Simulation summary

Q: What does r²SCAN give for Nb at the coincidence interface of Ir(111) with Ti-terminated TiN(111) (one solute atom per 1.02 nm², matched at 16:13 surface cells, rotated by 13.9°, TiN strained by 0.8% and 0.8%) (remark: not checked against measurements; an idealized interface, with no sites tried inside the TiN; the conductor would break within itself first)?
A: The free-surface segregation energy from a substitutional site in bulk Ir (negative if bound) (solute on the TiN fracture surface) is 3.58 eV.